LaNi2Al2 in P4/nmm, tetragonal | DFT-r2SCAN | reflectance (450 nm): 51 % | reflectance (550 nm): 56 % | reflectance (633 nm): 61 % | reflectance (650 nm): 60 %
HfAu6Al in C2/m | DFT-r2SCAN | reflectance (450 nm): 55 % | reflectance (550 nm): 62 % | reflectance (633 nm): 66 % | reflectance (650 nm): 66 %
Sc2Pd2Ge3 in Cmcm, orthorhombic | DFT-r2SCAN | reflectance (450 nm): 50 % | reflectance (550 nm): 50 % | reflectance (633 nm): 50 % | reflectance (650 nm): 51 %
NiSiAsP2 in Cm, monoclinic | DFT-r2SCAN | reflectance (450 nm): 44 % | reflectance (550 nm): 46 % | reflectance (633 nm): 43 % | reflectance (650 nm): 42 %
Sc3N2S in P6_3/mmc, hexagonal | DFT-r2SCAN | reflectance (450 nm): 20 % | reflectance (550 nm): 20 % | reflectance (633 nm): 33 % | reflectance (650 nm): 36 %
ScTa5C6 in C2/m, monoclinic | DFT-r2SCAN | reflectance (450 nm): 27 % | reflectance (550 nm): 35 % | reflectance (633 nm): 53 % | reflectance (650 nm): 56 %
LaPd3Ga2 in P6/mmm, hexagonal | DFT-r2SCAN | reflectance (450 nm): 43 % | reflectance (550 nm): 57 % | reflectance (633 nm): 60 % | reflectance (650 nm): 60 %
Ru2VGe in P4/mmm | DFT-r2SCAN | reflectance (450 nm): 55 % | reflectance (550 nm): 59 % | reflectance (633 nm): 56 % | reflectance (650 nm): 56 %